Calculated properties

Formula, Space group, System, Functional, Remark, Result
Ti2NbHfC4, "Cm, No. 8", "(0 1 0)-oriented surface, 6.3 Å film", r²SCAN+D3(BJ)-ATM, -, work function 3.42 eV
CuFrO2, "Cmcm, No. 63", "(1 0 0)-oriented surface, 11.0 Å film", r²SCAN, -, calculated band gap 1.10 eV
Zn3Se2Te, C222, "Fe substituting for Zn (next to 3 Se and 1 Te), 1 in 12", r²SCAN, -, net spin moment of the cell 4 μB; largest spin moment on one atom 3.430 μB
L21 AlCo2Nb, -, "point defect Ni_Co, 1 in 16", GGA-PBEsol, -, density of states within about 0.4 eV of the Fermi level 0.575 states/eV per atom; spin polarisation near the Fermi level 10.24 %; net spin moment of the cell 14.5 μB; largest spin moment on one atom 1.036 μB
In2Sr3P4, "Pnnm, No. 58", "(0 0 1)-oriented surface, 4.3 Å film", r²SCAN+D4, -, electron affinity 2.64 eV
aluminum tetraoxycarbide, "Cmc21, No. 36", "point defect Mo_Al (site 1 of 3), 1 in 24", GGA-PBEsol, -, net spin moment of the cell 1 μB
YB2C2, "I4/mcm, No. 140", "point defect Ta_Y, 1 in 8", HSE, -, substitution energy 3.77 eV
HfY5P6, "C2/m, No. 12", "point defect As_P (site 1 of 2), 1 in 18", r²SCAN+SOC, -, density of states within about 0.4 eV of the Fermi level 0.172 states/eV per atom
PtRh2Zr5, "Fmmm, No. 69", "point defect Fe_Rh, 1 in 8", r²SCAN, -, density of states within about 0.4 eV of the Fermi level 1.000 states/eV per atom
C40 niobium disilicide, "P6422, No. 181", "(11-20)-oriented surface, 8.7 Å film", GGA-PBEsol, -, surface energy 2.27 J/m2
Ga2CoMn, "P4/mmm, No. 123", "point defect Ni_Co, 1 in 8", BEEF-vdW, -, density of states within about 0.4 eV of the Fermi level 0.532 states/eV per atom; spin polarisation near the Fermi level -17.85 %; net spin moment of the cell 19.41 μB; largest spin moment on one atom 2.754 μB
Pd3NiGe4, Pm, -, DFT-LDA, -, density of states within about 0.4 eV of the Fermi level 0.308 states/eV per atom
Pt2Ti2S5O3, "Cm, No. 8", -, mBEEF, doubtful: it includes the strain energy of another functional's geometry, formation energy -1.12 eV/atom
WNb2, -, "(001) slab, about 10 Å thick, with Ta for the outermost Nb", HSE, -, work function 4.09 eV
Bi2CdCa2, "Cmc21, No. 36", "(1 0 0)-oriented surface, 7.1 Å film", HSE03+SOC, -, ionization energy 3.88 eV
NiRhNb, "Amm2, No. 38", "(0 1 0)-oriented surface, 7.2 Å film", GGA-PBEsol, -, density of states within about 0.2 eV of the Fermi level 0.992 states/eV per atom